1. half-Heusler TiPtGe, Ru substitutional on Ti, on 1 of 8 sublattice sites: vdW-DF2 calculated gap between filled and empty levels 0.151 eV
2. Mg3VO4 (space group Cmmm), Li substituting for Mg (site 1 of 2), 1 in 12: HISS calculated gap between filled and empty levels 1.195 eV, net spin moment of the cell 1 μB, largest spin moment on one atom 2.393 μB
3. ZrTiI4, neutral Zr vacancy in a sheet, 36-atom cell: r2SCAN+D3(BJ)-ATM calculated gap between filled and empty levels 0.516 eV
4. monoclinic SnSi6 (space group C2/m), neutral Sn monovacancy, 42-site supercell: LDA (remark: doubtful: the moment doesn't fit the electron count, so bands are partly filled on this k-mesh) calculated gap between filled and empty levels 0.000 eV
5. Ag3Cu3P2S8 (space group P1), Zn substituting for Cu (site 2 of 3), 1 in 6: evGW@r2SCAN calculated gap between filled and empty levels 0.860 eV
6. tetragonal BaO2 (space group I4/mmm), Gd substituting for Ba, 1 in 8: DSH calculated gap between filled and empty levels 5.085 eV, net spin moment of the cell 6 μB, largest spin moment on one atom 6.958 μB
7. ferroelectric LiTaO3 (space group R3c), Ca substituting for Li, 1 in 8: HSE06 calculated gap between filled and empty levels 0.000 eV
8. orthorhombic PdGeS (space group Pca2_1), neutral Ge monovacancy, 24-site supercell: TM calculated gap between filled and empty levels 0.000 eV
9. cubic Mn2CoAl (space group F-43m), Ag substitutional on Mn (next to 4 Al and 4 Mn), x_Ag = 12.5%: optB88-vdW (remark: doubtful: the moment doesn't fit the electron count, so bands are partly filled on this k-mesh) calculated gap between filled and empty levels 0.000 eV
10. KSrRhH6 (space group F-43m), neutral H interstitial, 36-atom cell: DSH calculated gap between filled and empty levels 2.385 eV, net spin moment of the cell 1 μB, largest spin moment on one atom 0.316 μB
11. trigonal LiTl2GaF6 (space group P-3m1), neutral Tl monovacancy, 30-site supercell: evGW@r2SCAN calculated gap between filled and empty levels 4.237 eV
12. NaAg2AlF6 (space group R-3), neutral Li interstitial, 30-atom cell: HSE06 calculated gap between filled and empty levels 0.000 eV
13. pilsenite (Bi4Te3): r2SCAN+D3(BJ)-ATM calculated gap between filled and empty levels 0.000 eV
14. orthorhombic Pb7Se4Te3 (space group Immm), neutral Se monovacancy (site 1 of 2), 28-site supercell: DD-PBE0 calculated gap between filled and empty levels 0.000 eV
15. rhombohedral OsTlO3 (space group R-3): rMS-RPBEl (remark: doubtful: the cells may be in different spin or electronic states, so their differences needn't come from the stated change) calculated gap between filled and empty levels 0.099 eV
16. orthorhombic Ta2O5 (space group Cmmm), Mo substitutional on Ta, x_Mo = 25%: HSE06 calculated gap between filled and empty levels 1.062 eV, net spin moment of the cell 1 μB, largest spin moment on one atom 0.864 μB
17. orthorhombic FeCl4 (space group Cmmm): SCAN+rVV10 calculated gap between filled and empty levels 0.000 eV
18. trigonal Ga6P2AsSb3 (space group P3m1), neutral Ga monovacancy (next to 3 As and 1 Sb), 36-site supercell: LDA calculated gap between filled and empty levels 0.000 eV
19. WMo2S5Te (space group P3m1), neutral Mo-on-W antisite, 63-atom cell: rVV10 calculated gap between filled and empty levels 0.016 eV
20. Bi2CuO4 (space group P4/ncc), Mo substituting for Bi, 1 in 8: BEEF-vdW (remark: not the ground state) calculated gap between filled and empty levels 0.000 eV
21. trigonal TiMo3Se4Te4 (space group P3m1), Bi substitutional on Se (site 2 of 4), on 1 of 12 sublattice sites: r2SCAN calculated gap between filled and empty levels 0.000 eV
22. trigonal MgCd7O8 (space group P3m1), Cu substitutional on Cd (site 1 of 3), x_Cu = 14.3%: LDA+U calculated gap between filled and empty levels 0.000 eV
23. cubic TaNiGa (space group F-43m), neutral Ta-on-Ga antisite, 24-site supercell: HSE06 calculated gap between filled and empty levels 0.104 eV, net spin moment of the cell 2 μB, largest spin moment on one atom 0.670 μB
24. B-Nb2O5, Pt substitutional on Nb, on 1 of 8 sublattice sites: TASK calculated gap between filled and empty levels 0.626 eV
25. GeSi15 (space group Amm2), neutral Si vacancy (site 3 of 11), 32-atom cell: PBEsol calculated gap between filled and empty levels 0.000 eV
26. Mg3HgZn2Te6 (space group P3m1), Tl substituting for Hg, 1 in 4: r2SCANh calculated gap between filled and empty levels 0.000 eV
27. trigonal In3GaAs4 (space group P3m1), Si substitutional on Ga, on 1 of 4 sublattice sites: HSE06 calculated gap between filled and empty levels 0.000 eV
28. orthorhombic Ge3Si (space group Cmcm), Ga substitutional on Ge (next to 4 Ge), on 1 of 24 sublattice sites: PBEsol calculated gap between filled and empty levels 0.000 eV
29. monoclinic Sn2Ge7Si3 (space group Cm), Al substitutional on Si (next to 2 Ge and 2 Si), x_Al = 16.7%: HSE06 calculated gap between filled and empty levels 0.000 eV
30. trigonal Ga5AlAsSb5 (space group P3m1): GAM calculated gap between filled and empty levels 0.000 eV
31. monoclinic ZrO2, Mo substitutional on Zr, on 1 of 8 sublattice sites: DD-RSH-CAM calculated gap between filled and empty levels 4.471 eV, net spin moment of the cell 2 μB, largest spin moment on one atom 1.324 μB
32. SnSiGe2 (space group C222), Pb substituting for Si (site 2 of 2), 16.7% Pb: BEEF-vdW calculated gap between filled and empty levels 0.050 eV